Computed values

Q: What does MACE-MPA-0 (machine-learned potential) give for monoclinic Ca<sub>4</sub>Ru<sub>2</sub>CoIrSn<sub>8</sub> (Cm)?
A: The shear modulus (Hill average) is 29.54 GPa, the Young's modulus (Hill average) is 77.18 GPa, the highest zone-centre vibration of the computed cell is 188.5 cm⁻¹, the energy of mixing from Ca2RuIrSn4 and Ca2RuCoSn4 in the Amm2 structure is -0.033 meV/atom, the Poisson's ratio (Hill average) is 0.306 and the longitudinal speed of sound in a polycrystal is 3.812 km/s.

Task: estimate the SevenNet-0+D3(BJ) (machine-learned potential) result for a zinc dopant on a mercury site in orthorhombic Ag<sub>2</sub>HgSiS<sub>4</sub> (Pmn2<sub>1</sub>) (1 in 4).
Answer: substitution energy -1.2 eV

Task: estimate the HSEsol result for a 2D form of MnPdO<sub>4</sub>.
Answer: calculated widest gap near the Fermi level 3.095 eV, calculated gap between filled and empty levels 3.095 eV and largest spin moment on one atom 2.844 μB

Q: What does r²SCAN+SOC give for the orthorhombic TlCdSb(010) surface (Pnma) (9.9 Å film)?
A: The calculated band gap is 0.4 eV.

Q: What does rVV10 give for a scandium dopant on a niobium site (site 2 of 3) in monoclinic Nb<sub>3</sub>WS<sub>8</sub> (Cm) (1 in 9)?
A: The lattice constant a is 5.804 Å, the lattice constant b is 3.351 Å, the lattice constant c is 24.47 Å, the mean distance from the doped site to its 6 nearest neighbours is 2.572 Å and the change in volume per atom is 0.981 %.

Q: What does PET-OMAD-S (machine-learned potential) give for trigonal Al<sub>6</sub>AsN<sub>5</sub> (P31m)?
A: The shear modulus (Hill average) is 88.51 GPa, the Young's modulus (Hill average) is 225.1 GPa, the highest zone-centre vibration of the computed cell is 714.9 cm⁻¹, the energy of mixing from AlN and AlAs in the P63mc structure is 157.4 meV/atom, the Poisson's ratio (Hill average) is 0.272 and the longitudinal speed of sound in a polycrystal is 8.925 km/s.

Q: What does AM05 give for a neutral Ca vacancy (site 2 of 2) in Ca3InN3 (Cmcm) (28-atom cell) (remark: doubtful: the moment doesn't fit the electron count, so bands are partly filled on this k-mesh)?
A: The net spin moment of the cell is 1.568 μB and the largest spin moment on one atom is 0.289 μB.

Q: What does MACE-MPA-0 (machine-learned potential) give for the (110) surface of Sr3CaS4 (P4/mmm) (5.9 Å film)?
A: The surface energy is 0.4 J/m².

Q: What does DFT (PBEsol) give for a neutral hafnium vacancy defect (site 4 of 6) in monoclinic Hf<sub>6</sub>NbC<sub>4</sub>N<sub>3</sub> (Cm) (42-atom cell)?
A: The density of states within about 0.4 eV of the Fermi level is 0.274 states/eV per atom.

Task: estimate the DFT (PBEsol) result for MgCd4Zn2Te7 (Imm2).
Answer: calculated widest gap near the Fermi level 0.917 eV and calculated gap between filled and empty levels 0.917 eV

Task: estimate the DFT-LDA result for the (100) surface of Zr2ZnAl (I4/mmm) (8.6 Å film) (remark: doubtful: it includes the strain energy of another functional's geometry).
Answer: surface energy 2.0 J/m²

Q: What does MACE-MPA-0 (machine-learned potential) give for cubic CrMnCoSi (F-43m)?
A: The longitudinal speed of sound in a polycrystal is 6.308 km/s, the transverse speed of sound in a polycrystal is 3.679 km/s and the elastic Debye temperature is 543.7 K.